Within PBEsol, AlBAs₂ (P-4m2, no. 115) is found to have a hole eff. mass (directional harmonic avg.) of 0.216 m_e.